{"compound": "P-4m2 InAlP₂ doped with 1.4×10²¹ cm⁻³ Si (12.5% of the Al sites)", "system": "ordered alloy supercell, periodic charge-neutral doping, pristine r2SCAN lattice constants, SOC not included", "method": "LAK on r²SCAN geometries", "remark": "not checked against measurements", "energy of the conduction valley at 0.21 of the way from Γ to Z relative to the band edge (undoped host) [eV]": 0.137, "change on doping in the energy of the conduction valley at 0.21 of the way from Γ to Z relative to the band edge [eV]": -0.066, "energy of the conduction valley at R relative to the band edge (undoped host) [eV]": 0.324, "change on doping in the energy of the conduction valley at R relative to the band edge [eV]": -0.034}
{"compound": "InAlP₂:Ge (space group P-4m2) with Ge substituting 1.56% of P, [Ge_P] = 3.4×10²⁰ cm⁻³", "system": "ordered alloy supercell, periodic charge-neutral doping, pristine r2SCAN lattice constants, SOC not included", "method": "r²SCAN", "remark": "not checked against measurements", "energy of the conduction valley at 0.21 of the way from Γ to Z relative to the band edge (undoped host) [eV]": 0.134, "change on doping in the energy of the conduction valley at 0.21 of the way from Γ to Z relative to the band edge [eV]": 0.001, "energy of the conduction valley at R relative to the band edge (undoped host) [eV]": 0.267, "change on doping in the energy of the conduction valley at R relative to the band edge [eV]": 0.003}